compound & space group & case & functional & result \\
\hline
Mg2CdO3 & Cc & - & r²SCAN+D3(BJ)-ATM & ΔH_f -2.3 eV per atom \\
full-Heusler Co₂MnGa & - & W-for-Ga substitution, substituted fraction x = 1/8 & DFT-PBEsol & ΔE_sub 0.9 eV \\
Ru₂BiO₆ & No. 162 & (112̄0) surface plane, 10.4 Å thick & DFT-r2SCAN & workfunction 5.4 eV \\
La7Ir3 & P63mc & neutral Ir-on-La antisite (site 3 of 3), 40-atom cell & r²SCAN+SOC & density of states within about 0.4 eV of the Fermi energy 0.940 states/eV per atom \\